Calculated properties

## 2H-WS2 (P63/mmc), interstitial N
DD-RSH-CAM results
distance from the N atom to its nearest neighbour, S (charge 0): 1.65 Å
distance from the N atom to its nearest neighbour, S (charge -1): 1.67 Å